crystal & symmetry & system & theory & result \\
\hline
trigonal SSeZr & P3m1 & 2D form, 3-layer & PBE+D3(BJ) & energy of cleavage 0.46 J/m^2 \\
trigonal ordered Hg0.5Zn0.5S & P3m1 & - & PBEsol & calculated largest Eg near the Fermi energy 0.218 eV; calculated electronic gap between occupied and empty levels 0.218 eV \\